r²SCAN run on Sc3Co2In (P4/mmm) finished: electrons per atom (filled shells, In 5p) = 2.5, band centre from the Fermi level (filled shells, In 5p) = -2.56 eV